1. amorphous In-Ga oxide (In:Ga = 1:1), O atom (bonded to 2 In and 1 Ga; 2.74 Å from the defect) at interstitial H (charge -1; as H on metal; nearest metals Ga at 1.6 Å, Ga at 2.5 Å, Ga at 2.5 Å, In at 2.9 Å and Ga at 3.2 Å): HSE06 on r2SCAN geometries (remark: such values missed their lab check; a learned potential made the glass; usually not the lowest form at this charge) ¹⁷O QCC (C_Q) 5.00 MHz
2. amorphous oxide with a metal composition of In:Ga:Zn = 4:2:3, O atom (bonded to 2 In, 1 Ga and 1 Zn at 1.86 to 2.27 Å), no defects, quench #1: LAK on r2SCAN geometries (remark: such values missed their lab check; a learned potential made the glass) ¹⁷O QCC (C_Q) 2.97 MHz
3. amorphous In-Zn oxide (In:Zn = 1:5), O atom (bonded to 1 In and 3 Zn; 3.26 Å from the defect) at an O vacancy (charge 0; the missing O was bonded to 1 In and 4 Zn; nearest metals Zn at 1.7 Å, Zn at 1.7 Å, In at 2.3 Å, Zn at 2.3 Å and Zn at 2.4 Å): LAK on r2SCAN geometries (remark: such values missed their lab check; a learned potential made the glass; it may ionize in a larger cell) ¹⁷O QCC (C_Q) 2.08 MHz
4. amorphous InGaZnO4 of low density (5.53 g/cm³), O atom (bonded to 1 In, 1 Ga and 2 Zn; 2.88 Å from the defect) at an O vacancy holding one H (charge -1; as H on metal; the missing O was bonded to 2 In and 1 Ga; nearest metals In at 1.4 Å, In at 2.1 Å, Ga at 2.7 Å, Ga at 3.2 Å and Zn at 3.2 Å): r2SCAN (remark: such values missed their lab check; a learned potential made the glass; it may ionize in a larger cell; metals trap two of the electrons, and in HSE06 such forms are almost never as stable as charge +1) ¹⁷O QCC (C_Q) -2.12 MHz, asymmetry parameter of the nuclear quadrupole interaction 0.78
5. amorphous oxide with a metal composition of In:Ga:Zn = 1:3:2, O atom (bonded to 2 Ga and 1 Zn; 3.36 Å from the defect) at interstitial H (charge +1; as a hydroxyl; nearest metals Zn at 2.2 Å, Zn at 2.4 Å, Ga at 2.4 Å, Zn at 2.5 Å and Zn at 2.5 Å): LAK on r2SCAN geometries (remark: such values missed their lab check; a learned potential made the glass) ¹⁷O QCC (C_Q) 4.19 MHz
6. amorphous Ga2O3, O atom (bonded to 3 Ga at 1.86 to 1.95 Å), defect-free, quenched sample 3: LAK on r2SCAN geometries (remark: such values missed their lab check; a learned potential made the glass) ¹⁷O QCC (C_Q) 4.74 MHz
7. amorphous oxide with a metal composition of In:Ga:Zn = 4:1:1, O atom (bonded to 2 In and 2 Zn; to 3 In without the defect; 3.58 Å from the defect) at interstitial H (charge +1; as a hydroxyl; nearest metals Zn at 2.2 Å, Zn at 2.3 Å, In at 2.7 Å, In at 2.7 Å and In at 2.8 Å): HSE06 on r2SCAN geometries (remark: such values missed their lab check; a learned potential made the glass; includes a lasting rearrangement of the glass; the sign means little, as η is near 1) ¹⁷O QCC (C_Q) -3.60 MHz
8. amorphous In-Ga oxide (In:Ga = 3:1), O atom (bonded to 3 In; 2.71 Å from the defect) at an O vacancy holding two H (charge 0; as two H on metals; the missing O was bonded to 2 In and 2 Ga; nearest metals Ga at 2.1 Å, In at 2.1 Å, Ga at 2.2 Å, In at 2.5 Å and Ga at 3.3 Å): HSE06 on r2SCAN geometries (remark: such values missed their lab check; a learned potential made the glass) ¹⁷O QCC (C_Q) -4.45 MHz
9. amorphous In-Zn-O with In:Zn = 1:3, O atom (bonded to 2 In and 2 Zn; 2.64 Å from the defect) at an O vacancy (charge +2; the missing O was bonded to 1 In and 4 Zn; nearest metals Zn at 2.0 Å, Zn at 2.0 Å, In at 2.3 Å, Zn at 2.8 Å and Zn at 2.9 Å): r2SCAN (remark: such values missed their lab check; a learned potential made the glass; the sign means little, as η is near 1) ¹⁷O QCC (C_Q) 2.87 MHz, asymmetry parameter of the nuclear quadrupole interaction 0.99
10. amorphous In-Zn-O with In:Zn = 1:1, O atom (bonded to 2 In and 1 Zn; 3.86 Å from the defect) at interstitial H (charge -1; as H on metal; nearest metals In at 1.8 Å, Zn at 1.9 Å, In at 2.5 Å, In at 2.8 Å and Zn at 2.8 Å): r2SCAN (remark: such values missed their lab check; a learned potential made the glass; usually not the lowest form at this charge) ¹⁷O QCC (C_Q) 3.69 MHz, asymmetry parameter of the nuclear quadrupole interaction 0.54
11. amorphous oxide with a metal composition of In:Ga:Zn = 5:1:6, O atom (bonded to 1 In and 3 Zn at 1.92 to 2.17 Å), no defects, quench #3: r2SCAN (remark: such values missed their lab check; a learned potential made the glass; the sign means little, as η is near 1) ¹⁷O QCC (C_Q) -2.58 MHz, asymmetry parameter of the nuclear quadrupole interaction 0.99
12. amorphous In-Zn-O with In:Zn = 5:1, O atom (bonded to 3 In and 1 Zn; 2.37 Å from the defect) at interstitial H (charge +1; as a hydroxyl; nearest metals In at 2.4 Å, In at 2.5 Å, In at 2.6 Å, In at 2.8 Å and In at 3.3 Å): LAK on r2SCAN geometries (remark: such values missed their lab check; a learned potential made the glass) ¹⁷O QCC (C_Q) -2.60 MHz
13. amorphous In-Ga-Zn oxide (In:Ga:Zn = 1:1:2), O atom (bonded to 1 Ga and 3 Zn; 2.86 Å from the defect) at an O vacancy (charge 0; the missing O was bonded to 2 In and 2 Zn; nearest metals Zn at 1.7 Å, In at 2.2 Å, In at 2.6 Å, Zn at 3.0 Å and Ga at 3.1 Å): LAK on r2SCAN geometries (remark: such values missed their lab check; a learned potential made the glass) ¹⁷O QCC (C_Q) 2.26 MHz
14. amorphous oxide with a metal composition of In:Ga:Zn = 2:1:3, O atom (bonded to 2 In and 1 Zn; to 2 In and 2 Zn without the defect; 2.38 Å from the defect) at an O vacancy holding one H (charge +1; as H on metal; the missing O was bonded to 1 In, 2 Ga and 1 Zn; nearest metals Ga at 1.8 Å, Zn at 2.0 Å, Ga at 2.3 Å, In at 2.6 Å and In at 3.3 Å): LAK on r2SCAN geometries (remark: such values missed their lab check; a learned potential made the glass) ¹⁷O QCC (C_Q) 3.25 MHz
15. amorphous oxide with a metal composition of In:Ga:Zn = 1:2:1, O atom (bonded to 2 Ga and 1 Zn; 2.87 Å from the defect) at an O vacancy (charge 0; the missing O was bonded to 1 In and 2 Ga; nearest metals Ga at 1.4 Å, In at 1.7 Å, Ga at 2.9 Å, Zn at 3.3 Å and Ga at 3.4 Å): HSE06 on r2SCAN geometries (remark: such values missed their lab check; a learned potential made the glass) ¹⁷O QCC (C_Q) 4.21 MHz
16. amorphous oxide with a metal composition of In:Ga:Zn = 3:2:1, O atom (bonded to 3 Ga at 1.86 to 1.88 Å), no defects, quench #2: r2SCAN (remark: such values missed their lab check; a learned potential made the glass) ¹⁷O QCC (C_Q) 4.18 MHz, asymmetry parameter of the nuclear quadrupole interaction 0.24